DFT results

[r²SCAN] YScCO in P63mc, on the lattice of YAlCO: onset of strong absorption (10 per μm) = 2.178 eV, reflectance at 589 nm = 31.44 %, refractive index at 589 nm = 3.509, extinction coefficient at 589 nm = 0.377, refractive index at 193 nm = 2.033, extinction coefficient at 193 nm = 1.028
[GGA-PBEsol] MnSiAl2 in I4/mmm, tetragonal: density = 4.266 g/cm³, mean distance to the nearest neighbour = 2.614 Å, lattice constant a = 3.696 Å, lattice constant c = 7.806 Å, mean distance from the Si site to its 12 nearest neighbours = 2.663 Å
[MACE-MPA-0 (machine-learned potential)] Ce2N2Cl5 in Cmmm, orthorhombic, pressurized to 4 GPa: volume = 25.3 Å³ per atom
[GGA-PBEsol] In2Ga2PSb3 in P3m1, trigonal: volume = 29.3 Å³ per atom